Calculated properties

Q: What does optB88-vdW//rev-vdW-DF2 give for AlH3(N(CH3)3) adsorbed on Al-terminated θ-CuAl2(001) precovered with 2.2 acac per nm² (1.83 nm² cell, acac: acetylacetonate) (remark: the same calculation in rev-vdW-DF2 missed its lab check on clean surfaces; the surface itself rearranges; the layer rearranges into a higher form than its reference, and a lower one may exist; the layer has a lower arrangement that the search missed; the clean surface's cell may differ in width)?
A: The change in adsorption energy from the clean surface (positive if weaker) is 0.17 eV.